Calculated properties

gaseous GeH3Et, name: ethylgermane
functional: ωB97X-D3(BJ)
germanium–hydrogen distance (centre to ligand): 1.538 Å
germanium–carbon distance (centre to ligand): 1.956 Å
smallest C–Ge–H valence angle: 110 °
largest C–Ge–H bond angle: 111 °
minimum bond angle θ(H–Ge–H): 108 °
maximum H-Ge-H angle: 109 °

cyclo[C(CCH₂)CHCHCHCH] adsorbate on Ni-terminated Ni₂Si(100) in the δ phase (setting with b < a < c)
functional: optB88-vdW//rev-vdW-DF2
remark: the same calculation in rev-vdW-DF2 missed its lab check on binding energies
adsorption Gibbs free energy ΔG_ads(T, p) at T = 200 °C and p = 10 Pa, harmonic approximation: -1.33 eV
adsorption Gibbs free energy ΔG_ads(T, p) at T = 300 °C and p = 10 Pa, harmonic approximation: -1.02 eV
adsorption Gibbs free energy ΔG_ads(T, p) at T = 400 °C and p = 10 Pa, harmonic approximation: -0.72 eV

TiAlN2 (space group I41/amd), Mn migration by the vacancy mechanism, an ordered alloy, on N's site, paired with a vacancy of N
functional: optB86b-vdW on r²SCAN geometries
remark: the same calculation in r2SCAN missed its lab check; a lower path may be missing; diffusion in real samples may be far faster
Q with thermal equilibrium vacancies (relative to N₂): 6.25 eV

Si(100)-(2×1):H,NH₂ (one of each per dimer, NH₂ at the same end of every dimer in a row), gain peak (mostly the scissor of NH2 bonded to Hf and Si) in the infrared difference spectrum (after less before, reacting groups only, field normal to the surface, 20 cm-1 line width) of the step N-H* + HfCl4 → N-HfCl3* + HCl, 1.2 nm² per periodic cell
functional: r²SCAN+rVV10
remark: not checked against measurements; this method's intensities are noisy on Si and Ge, and weak ones by twofold or more; the product may have lower forms
integrated absorption intensity A gained per cell, as for one IR line of equal height: 1.7 km/mol

indium gallium oxide (amorphous, 1 In per 2 Ga), Ga atom (neighbours O at 1.87, 1.89 and 1.90 Å; H at 1.55 Å; nearest metal In at 3.02 Å; 1.55 Å from the defect) at interstitial H (charge -1; as H on metal; nearest metals Ga at 1.5 Å, In at 3.0 Å, In at 3.0 Å, Ga at 3.1 Å and Ga at 3.2 Å)
functional: r2SCAN
remark: such values missed their lab check; a learned potential made the glass; usually not the lowest form at this charge; the sign means little, as η is near 1
⁷¹Ga quadrupole coupling constant (C_Q): 25.1 MHz
asymmetry ηQ of the quadrupole coupling tensor: 0.93

cleavage of the Co(OH)–OH bond in gas-phase Co(OH)₂
functional: r²SCAN-D4//ωB97X-D3(BJ)
remark: not checked against measurements
BDE(0 K): 4.30 eV

cleavage of the Hf(NCO)₃–NCO bond in gas-phase Hf(NCO)₄
functional: r²SCAN-D4//ωB97X-D3(BJ)
remark: not checked against measurements
BDE(0 K): 5.45 eV

transition state 1 of the aqueous reaction in which water, aided by HF, splits the Si–N bond of the Si nitride model cluster Si(NH₂)₃-NH₂, 3 further explicit waters, etchant at 1 mol/L, associative path; at this point: Si-O forms
functional: B3LYP-D4/C-PCM
Si-N bond distance (bond to the leaving group): 1.704 Å
imag. freq. (abs. value): 128 1/cm
d(Si–O) of the forming bond: 2.399 Å
angle between the forming bond and the leaving-group bond: 87 °

clean ruthenium (0001) surface, reaction C4H9S* + NH3 → BuSH + NH2* at a full inhibitor layer of butanethiol (bound by BuSH → C4H9S* + ½ H2; 5.7 per nm²), 10 Pa gas pressure, 1.57 nm² cell
functional: transition-state theory on r²SCAN+rVV10
remark: this method missed its lab check on layers' densities and losses; a higher saddle may lie on the way; includes a rearrangement of the surface; the loss may only thin the layer
common logarithm of the net per-site reaction rate in s⁻¹ at 150 °C, competition from other reactions ignored: -13.9
common logarithm of the net per-site reaction rate in s⁻¹ at 250 °C, competition from other reactions ignored: -10.7
common logarithm of the net per-site reaction rate in s⁻¹ at 350 °C, competition from other reactions ignored: -8.8
common logarithm of the net per-site reaction rate in s⁻¹ at 450 °C, competition from other reactions ignored: -7.5

freestanding (100)-oriented Hf₀.₅Zr₀.₅O₂ thin film 6 cation layers thick, cut from the ferroelectric orthorhombic Pca2_1 phase, unpassivated surfaces, 2×1 in-plane supercell, polar direction c, Hf and Zr ordered in alternate layers
functional: r²SCAN+rVV10
remark: not checked against measurements; the k-mesh can miss a band edge
electron affinity χ of the positively poled surface, referenced to the bulk conduction band minimum: 3.30 eV
electron affinity from the bulk CBM at the negative polar surface: 4.02 eV

Si3 Ti5 (space group P6₃/mcm, hexagonal), r2SCAN-relaxed structure
functional: r²SCAN + Boltzmann transport with a constant mean free path
remark: this method missed its lab check; the bands' parts of the mean Hall coefficient nearly cancel, so unequal scattering could change even its sign
low-field Hall coefficient R0 for H ∥ a at T = 295 K: 0.164 ×10⁻¹⁰ m³/C
295 K low-field ordinary Hall coefficient (B along c, electrons negative, holes positive): 1.48 ×10⁻¹⁰ m³/C
directionally averaged low-field Hall coefficient R0 at T = 295 K: 0.603 ×10⁻¹⁰ m³/C

gas-phase ligand-exchange reaction Ta(CH₃)₃Cl₂ + AlH₃ → TaH(CH₃)₃Cl + AlH₂Cl
functional: r²SCAN-D4//ωB97X-D3(BJ)
remark: not checked against measurements
reaction enthalpy ΔHr (298 K): 20.5 kJ/mol

OH-functionalized amorphous SiO₂ at 4.1 OH/nm², etch step (*O)Si(OH)3 + H2O(g) → *OH + Si(OH)4(g) (H2O breaking the last Si-O back bond; once the site has reacted with 2 H2O), surface Si with pre-reaction bonds to O of 1.62, 1.63, 1.63 and 1.63 Å, of which the 1.63 Å one breaks, lateral cell area 1.45 nm²
functional: transition-state theory on HSE06-D3(BJ)//r²SCAN+rVV10 with a ωB97M-V cluster correction
remark: r2SCAN+rVV10 missed its lab check on barriers; a higher saddle may lie on the way; one patch of a glass that a learned potential made; one site of one small amorphous model; the surface is metastable, as it has a lower form
log10 of the forward rate per vacant site (s⁻¹) from the gas at a reactant partial pressure of 1 Torr and 25 °C: -16.4
log10 of the forward rate per vacant site (s⁻¹) from the gas at a reactant partial pressure of 1 Torr and 250 °C: -8.8
log10 of the forward rate per vacant site (s⁻¹) from the gas at a reactant partial pressure of 1 Torr and 600 °C: -4.6
log10 of the forward rate constant (s⁻¹) at 25 °C, starting from the adsorbed reactant: -15.5
log10 of the forward rate constant (s⁻¹) at 250 °C, starting from the adsorbed reactant: -3.8
log10 of the forward rate constant (s⁻¹) at 600 °C, starting from the adsorbed reactant: 2.4

gas-phase ligand-exchange reaction In(CH₃)₃ + AlH(CH₃)₂ → InH(CH₃)₂ + Al(CH₃)₃
functional: PW6B95-D3(BJ)//ωB97X-D3(BJ)
remark: not checked against measurements
reaction enthalpy ΔHr (298 K): -24.0 kJ/mol

F at a subsurface interstitial site of Al-terminated θ-CuAl₂(001), 9.6 F/nm² adlayer (7 per cell), weakest-bound atom placed in its most stable position at most 2.15 Å beneath the surface, all others adsorbed
functional: rev-vdW-DF2
remark: the layer reconstructs the surface, and other reconstructions may be lower; a whole plane shifted sideways, so it may depend on the slab's size; metastable, as a structure with a displaced host atom lies lower
height of the fluorine atom over the uppermost atoms of the pristine surface: -1.62 Å
shortest d(F–Al): 1.81 Å
distance between F and its nearest F neighbour in the adsorbed layer: 2.83 Å
AIM atomic charge q_F: -1.02 e

amorphous phase of In-Ga-Zn-O with 1:3:6 cation stoichiometry, O atom (of a hydroxyl; neighbours Ga at 1.89 Å (which has 4 O), Zn at 2.00 Å (4 O); H at 0.969 Å; 0.97 Å from the defect) at interstitial H (charge +1; as a hydroxyl; nearest metals Ga at 2.4 Å, Zn at 2.4 Å, Ga at 2.6 Å, In at 2.9 Å and Ga at 3.1 Å)
functional: LAK on r²SCAN geometries
remark: such values missed their lab check; a learned potential made the glass
¹⁷O QCC (C_Q): -6.87 MHz
asymmetry ηQ of the quadrupole coupling tensor: 0.62

Mg segregant at the coincidence interface between Cu(111) and β-Si₃N₄(0001), Γ = 1/0.50 atoms/nm², 9:1 interface supercell, twisted by 0°, Si₃N₄ lattice strained -0.3% and -0.3%
functional: PBEsol
remark: not checked against measurements; an idealized interface, with no sites tried inside the Si3N4
impurity segregation energy from substitutional solution in bulk copper, energetically most favourable site (negative if bound): -0.70 eV

Al1 N1, C_Al defect, uncharged, unpaired electrons: 1, C shifted off its ideal site, 1E20 defects per cm³, mean over directions
functional: r²SCAN + T-matrix and Boltzmann transport
remark: this method missed its lab check; leaves out scattering by the defect's spin or reorientation
lattice thermal conductivity at 300 K with a boundary scattering length of 20 nm: 28.7 W/(m K)
lattice thermal conductivity at 300 K with a boundary scattering length of 100 nm: 61.9 W/(m K)
lattice thermal conductivity at 300 K with a boundary scattering length of 1000 nm: 117 W/(m K)

Al2 O3 (space group R3̄c, rhombohedral), corundum structure, uniaxial tension along [101̄1̄], all other stress components relaxed
functional: r2SCAN
true stress at 1% tensile strain: 3.70 GPa
true stress at 2.5% tensile strain: 8.70 GPa
true stress at 5% tensile strain: 15.3 GPa
true stress at 7.5% tensile strain: 19.5 GPa
true stress at 8.8% tensile strain: 20.4 GPa
true stress at 10% tensile strain: 20.6 GPa

Al2 Y1 (space group Fd3̄m, cubic), aluminum–yttrium divacancy
functional: r2SCAN
remark: not checked against measurements
activation volume for migration: 3.2 Å³
Vineyard attempt frequency: 7.9 THz
imaginary mode frequency at the transition state (absolute value): 4.1 THz

YF3(010), top Y atom (originally bonded to 8 F) carrying 2 CH3 (the surface has 2 F fewer), 1.66 nm² cell
functional: r²SCAN+rVV10
Bader charge of the Y atom: 2.33 e
total ligand charge from Bader analysis: -1.35 e
outward displacement Δz of the yttrium atom: 0.01 Å
shortest yttrium–surface bond length: 2.25 Å
number of bonds anchoring the yttrium atom to the surface that remain: 6

tetragonal (P42/nmc) Hf0.5Zr0.5O2, clamped to the polar phase's (101) plane at -2% biaxial strain, in its own lowest orientation, one quasi-random Hf16Zr16O64 cell
functional: PBEsol
remark: not checked against measurements
ε∞ (mean): 5.38

Al2 Ca1 (space group Fd3̄m, cubic), off-stoichiometric, +0.2 at.% Al
functional: PBEsol + transition-state theory with r²SCAN vibrations
remark: the same calculation in r2SCAN missed its lab check on diffusion in compounds; a lower path may exist
Ea of the net-transport (non-tracer) diffusivity of Al at 300 °C: 2.50 eV
log₁₀ of the Al diffusivity for net mass transport (not the tracer diffusivity) in cm²/s at 100 °C: -31.5
log₁₀ of the Al diffusivity for net mass transport (not the tracer diffusivity) in cm²/s at 300 °C: -21.8
log₁₀ of the Al diffusivity for net mass transport (not the tracer diffusivity) in cm²/s at 400 °C: -18.5

WO(OH)Cl₂_ads → WO₂Cl₂_ads + H_ads on silicon-terminated tetragonal WSi₂(112)
functional: harmonic transition-state theory on r²SCAN+rVV10//rev-vdW-DF2
remark: the same calculation in rev-vdW-DF2 missed its lab check on barriers
log10 of the reverse rate coefficient in s⁻¹ per surface site at 300 °C, for unit coverages of the reacting species: -2.7

MoH2(cyclo[CCHCHCHCH])Cp adsorbed on Mo(110)
functional: r²SCAN+rVV10//rev-vdW-DF2
remark: the same calculation in rev-vdW-DF2 missed its lab check
formation energy relative to Mo(s), CH₄(g) and H₂(g): 8.11 eV

Si dangling bond back-bonded to three O atoms near the interface of SiO₂ on the polar (0001) and (000-1) faces of 4H-SiC, 4.6 Å into the amorphous SiO2 from interface 1, the Si face, (0001), of 4H-SiC against SiO2, total charge 0, reaction: Si-H + HCl → Si-Cl + H2
functional: HSE06
remark: one path at one site in one model; an end point may not be fully relaxed; not checked against measurements
forward barrier height: 1.62 eV

ZrCl₃(C₂H₄)⁺ + Cl + 2e⁻ channel in electron ionization of gaseous ZrCl₄(C₂H₄)
functional: r²SCAN-D4//ωB97X-D3(BJ)
remark: not checked against measurements
reaction threshold energy from thermochemistry at 0 K: 11.19 eV

anatase TiO₂:Pb (2 Pb replacing Ti, 2 O vacancies, 8-formula-unit cell), lowest in energy of the arrangements tried, relaxed to σij = 0, P1̄ space group, indexed on the ideal anatase cell with a ≤ b
functional: LDA
remark: the same calculation in r2SCAN+rVV10 missed its lab check; the anatase cell is probably only metastable
soft phonon frequency for polarization along a: 187 1/cm
frequency of the soft mode polarized along b: 80 1/cm
frequency of the soft mode polarized along c: 102 1/cm
fractional soft-mode contribution to ε_ion along a: 0.13
soft-mode fraction of the ionic dielectric tensor component ε_ion,bb: 0.24
proportion of the ionic dielectric response along c arising from the soft phonon: 0.16

NHN* → N₂* + H* on W(110)
functional: harmonic transition-state theory on RPBE//rev-vdW-DF2
log10(kf/s⁻¹) at 200 °C: 2.3
log10(kf/s⁻¹) at 300 °C: 4.3
log10(kf/s⁻¹) at 400 °C: 5.6
log10 of the reverse rate coefficient in s⁻¹ per surface site at 300 °C, for unit coverages of the reacting species: -0.6

unfunctionalized TiN(100), ordered monolayer of the carboxylic acid C3H6O2 (R-COOH → RCOO* + ½ H2, R = ethyl), molecular coverage 4.48 nm⁻², 2 per periodic cell
functional: optB88-vdW on rev-vdW-DF2 geometries
remark: not checked against measurements; noisy by about 0.05 eV
substrate workfunction (WF) before SAM deposition: 3.19 eV

Cu2 Hf1 In1 (space group Fm3̄m, cubic)
functional: RPBE + Boltzmann transport with electron-phonon scattering
remark: the same calculation in r2SCAN missed its lab check on Hall coefficients for a constant mean free path
ordinary low-field Hall coefficient RH at 295 K (negative for electrons): -3.13 ×10⁻¹⁰ m³/C
phonon-limited μH(295 K): 23 cm² V⁻¹ s⁻¹

amorphous phase of In-Ga-Zn-O with 3:1:2 cation stoichiometry, Zn atom (bonded to 5 O; 3.59 Å from the defect) at an O vacancy (charge 0; the missing O was bonded to 2 In and 1 Ga; nearest metals In at 1.7 Å, In at 2.3 Å, Ga at 2.4 Å, Ga at 3.1 Å and Zn at 3.5 Å)
functional: r2SCAN
remark: not checked against measurements; a learned potential made the glass; it may ionize in a larger cell; with the core hole its sign may differ
initial-state Zn 1s core-level binding energy shift relative to the Zn average in the defect-free film: -0.12 eV
initial-state Zn 1s core-level binding energy shift relative to the same atom in the defect-free structure: -0.15 eV